Simulation summary

4H-silicon carbide, silicon antisite on the carbon site complexed with a vanadium-on-silicon substitution, 4H polytype, charge +2, spin 1/2, on the hexagonal site of C and the hexagonal site of Si, about Cs symmetry, nucleus: C with 4 Si at 1.86 to 1.89 Å, 4.03 Å from the atom with the most spin by r²SCAN on HSE06 geometries -> net spin on the atom (in its Voronoi cell) 0.008 electrons
monoclinic HfO2 (space group P21/c), Ba on Hf's site next to S on O's site, charge +1, spin 1/2, on the O site with 3 Hf at a mean 2.08 Å, about C1 symmetry, nucleus: S with 2 O at 1.66 to 2.02 Å, 3 Hf at 2.48 to 3.21 Å and 1 Ba at 2.84 Å, part of the defect and with the most spin by r²SCAN on HSE06 geometries (remark: this charge is never the stable one) -> net spin on the atom (in its Voronoi cell) 0.481 electrons